{"formula": "second intermediate in the aqueous cleavage of the Si-Ge bond of SiH(GeH3)(SiH3)-GeH3 (a cluster model of SiGe) by water", "case": "3 further explicit waters, in pure water, associative path; at this point: with the bond broken and a new group on the center", "xc": "B3LYP-D4/C-PCM", "Si–Ge distance to the leaving group [Å]": 4.100, "length of the new Si-O bond [Å]": 1.684, "bond angle between the newly attached and departing groups [degrees]": 49}
{"formula": "first transition state in the aqueous cleavage of the Si-Ge bond of SiH-Ge at a corner of a ten-atom cage cut from silicon and capped with H, as on a (111) face, with Si elsewhere (a cluster model of SiGe) by OH⁻", "case": "3 further explicit waters, etchant at 1 mol/L, direct path with no adduct; at this point: Si-O forms, Si-Ge breaks and H transfer", "xc": "B3LYP-D4/C-PCM", "Si–Ge distance to the leaving group [Å]": 2.512, "magnitude of the unstable-mode frequency [cm-1]": 531, "interatomic distance r(Si-O) for the developing bond [Å]": 2.204, "entering group–reaction centre–leaving group angle [degrees]": 175}
{"formula": "first saddle point along the Si–Ge bond-breaking path for Si(GeH3)2(OH)-GeH3 (SiGe cluster model) + F⁻ in water", "case": "3 further explicit waters, etchant at 1 mol/L, associative path; at this point: Si-F forms", "xc": "B3LYP-D4/C-PCM", "Si–Ge distance to the leaving group [Å]": 2.398, "magnitude of the unstable-mode frequency [cm-1]": 99, "interatomic distance r(Si-F) for the developing bond [Å]": 2.169, "entering group–reaction centre–leaving group angle [degrees]": 80}
{"formula": "second saddle point along the reaction coordinate for Si–Ge cleavage by OH⁻ in water (SiGe modeled as a SiH2(OH)-Ge(SiH3)3 cluster)", "case": "3 further explicit waters, etchant at 1 mol/L, direct path with no adduct; at this point: H transfer", "xc": "B3LYP-D4/C-PCM", "Si–Ge distance to the leaving group [Å]": 3.983, "magnitude of the unstable-mode frequency [cm-1]": 1186}
{"formula": "transition state 3 of the SiH2F-GeH3 + OH⁻ reaction in water (Si–Ge scission pathway, cluster model of SiGe)", "case": "3 further explicit waters, etchant at 1 mol/L, associative path; at this point: H transfer", "xc": "B3LYP-D4/C-PCM", "Si–Ge distance to the leaving group [Å]": 4.188, "magnitude of the unstable-mode frequency [cm-1]": 1175}
{"formula": "intermediate in the aqueous oxidation of the Si-Ge bond of SiH2F-GeH3 (a cluster model of SiGe) by peracetic acid", "case": "3 further explicit waters, etchant at 1 mol/L, multistep oxidation; at this point: adduct", "xc": "B3LYP-D4/C-PCM", "Si–Ge distance to the leaving group [Å]": 2.401, "length of the new Si-O bond [Å]": 1.962, "bond angle between the newly attached and departing groups [degrees]": 92}
{"formula": "the second transition state in the aqueous cleavage of the Si-Ge bond of Si(OSiH3)2(GeH3)-GeH3 (a cluster model of SiGe under its native oxide) by HF2⁻", "case": "3 further explicit waters, etchant at 1 mol/L, associative path; at this point: Si-Ge breaks", "xc": "B3LYP-D4/C-PCM", "Si–Ge distance to the leaving group [Å]": 2.925, "magnitude of the unstable-mode frequency [cm-1]": 37}
{"formula": "first transition state in the aqueous oxidation of the Si-Ge bond of Si(OH)3-GeH3 (a cluster model of SiGe) by peracetic acid", "case": "3 further explicit waters, etchant at 1 mol/L, multistep oxidation; at this point: Si-O forms and H transfer", "xc": "B3LYP-D4/C-PCM", "Si–Ge distance to the leaving group [Å]": 2.424, "magnitude of the unstable-mode frequency [cm-1]": 150, "interatomic distance r(Si-O) for the developing bond [Å]": 1.907, "entering group–reaction centre–leaving group angle [degrees]": 81}